DFT results

According to PBEsol, Sc on W's site at the 1/2⟨111⟩ edge dislocation in tungsten (W) in #229 (b = 1/2⟨111⟩, ξ ∥ ⟨112⟩, (110) glide plane, defect repeated periodically every 7.7 Å along the line) has a shortest interatomic distance to Sc in the bulk crystal of 2.77 Å and a Löwdin atomic charge on Sc (bulk) of 0.16 e.

According to PBEsol, Sc on Ti's site at the prismatic ⟨a⟩ edge dislocation in titanium (Ti) in #194 (b = 1/3⟨11-20⟩, line direction [0001], slip plane (1-100), one defect per 9.2 Å of dislocation line) has a distance between Sc and its closest neighboring atom at the core of 2.83 Å, a Löwdin charge on Sc at the dislocation core of 0.17 e, a distance from the dislocation core center to the most stable site of 3.3 Å and an excess Voronoi volume of the lowest-energy site, evaluated in the undecorated dislocation core of 10.2 %.